DFT results

An inhibitor layer of (dimethylamino)trimethylsilane (bound by SiMe3(NMe2) + H* → SiC3H9* + C2H7N) on Ge(100)-(2×1), with one H on each dimer atom (1.28 nm² cell) was studied in rev-vdW-DF2//r²SCAN+rVV10 (remark: r2SCAN+rVV10 missed its lab check on layers' densities and losses; the full layer is unfavourable at 200 °C and 100 Pa; this layer may not form), where its reaction energy per added molecule (from 2.3 to 3.1 per nm²) equals 0.39 eV and its reaction energy per added molecule (from 3.1 to 3.9 per nm²) equals 2.45 eV.

A Ga atom (neighbours O at 1.83, 1.84, 1.86 and 1.87 Å; H at 2.14 Å; nearest metal Ga at 3.20 Å; 2.14 Å from the defect) at interstitial H (charge 0; as H on metal; nearest metals Ga at 2.0 Å, Ga at 2.1 Å, Ga at 2.3 Å, Ga at 2.5 Å and Ga at 3.0 Å) in amorphous Ga-Zn oxide (Ga:Zn = 5:1) was studied in r2SCAN (remark: a learned potential made the glass; this method's Ga and In couplings were 30 to 70% too small in two measured radicals; the isotropic part lacks core polarization; this form is never the stable one in HSE06), where its isotropic ⁶⁹Ga hyperfine coupling equals -88.3 MHz, its principal ⁶⁹Ga hyperfine value (smallest in size) equals -85.3 MHz, its principal ⁶⁹Ga hyperfine value (middle in size) equals -88.7 MHz and its principal ⁶⁹Ga hyperfine value (largest in size) equals -90.9 MHz.